Calculated properties

CoAuCuSn3 (space group P-3m1), iron substitutional on copper (FeCu), 1 out of 6 by r²SCAN (remark: doubtful) → electronic DOS in a window of about ±0.4 eV centered on the Fermi energy 0.497 states/eV per atom, spin polarization near the Fermi level -2.50 %, net spin magnetization integrated over the cell 2.952 μ_B, highest spin magnetic moment among all atomic sites 2.611 μ_B